Pnnm PtGe2(101) on F-43m YNiSb(100) / r²SCAN+rVV10 (remark: this method failed a lab check: work of separation) / W_sep 2.38 J m⁻²
Pmc2₁ ScAlN₂ (100) [wurtzite (11-20)] covered by P3̄m1 Ba₃MgNb₂O₉ (0001) / r²SCAN+rVV10 with HSE06 band edges / VBM of Ba₃MgNb₂O₉ relative to ScAlN₂ -1.11 eV / CBM of Ba₃MgNb₂O₉ relative to ScAlN₂ -1.06 eV